DFT results

formula & symmetry & method & bulk modulus [GPa] \\
\hline
TiNi4Al3 & I4/mmm & MACE-MPA-0 (machine-learned potential) & 165 \\